Task: estimate the GFN1-xTB (tight binding) result for Al$_5$GaAs$_6$ in P$\bar{4}$m2, #115.
Answer: V/N 22.1 A^3/atom